Simulation summary

Formula  Space group  Theory  Energy of formation [eV per atom]
AuAgIn  P4/nmm, No. 129  MACE-MPA-0 (machine-learned potential)  -0.11